Calculated properties

hybrid DFT (HSE06) run on ordered CsW3Br1.5Cl5.5 [P31c] finished: calculated Eg = 4.31 eV
hybrid DFT (HSE06) run on PoO2 [Fm-3m], no spin finished: ΔEf = -0.82 eV per atom; vs measured: PoO2 (Fm-3m): formation enthalpy = -60 kcal/mol (298 K)
DFT (r2SCAN) run on ordered RbNaSnSbBr0.5Cl0.5 [R3m] finished: cell volume per atom = 33.7 Å³/atom
r2SCAN's bands fitted to HSE06's (with spin-orbit coupling) run on Ag2AlBSe4 [I-4] finished: band-gap energy of the bands employed, from HSE06 with spin-orbit coupling (SOC) = 2.35 eV